First-principles data

KPd2O3 [R-3m], +0.5% biaxial strain in the (0001) plane by DFT (PBE) => E(ε) − E(0) 0.376 meV/atom, mean biaxial stress (tension positive) 0.782 GPa
Ag2InGaS4 [I-4], -1.6% uniaxial strain along [001] by DFT (PBE) => E(ε) − E(0) 0.580 meV/atom, longitudinal stress in uniaxial tension (+) or compression (−) -0.456 GPa
Ni6PtFe [No. 25], +2% biaxial strain in the (010) plane, other dimensions held by DFT (PBEsol) (remark: doubtful) => E(ε) − E(0) 13.42 meV/atom
wurtzite GaN [No. 186], +1% uniaxial strain along [11-20] by Tersoff (force field) => E(ε) − E(0) 0.920 meV/atom, longitudinal stress in uniaxial tension (+) or compression (−) 2.623 GPa